{"formula": "Ti3HfSr4O12", "sg": "Cmmm", "xc": "DFT-r2SCAN", "effective mass of electrons [m₀]": 0.72}
{"formula": "SrLaAgS3", "sg": "P21/m", "xc": "r2SCAN+rVV10", "effective mass of electrons [m₀]": 0.77}
{"formula": "orthorhombic elemental sulfur", "xc": "r2SCAN+rVV10", "effective mass of electrons [m₀]": 1.50}
{"formula": "UNa2Cs3Cl9", "sg": "P-3m1", "xc": "r2SCAN+U", "effective mass of electrons [m₀]": 29.00}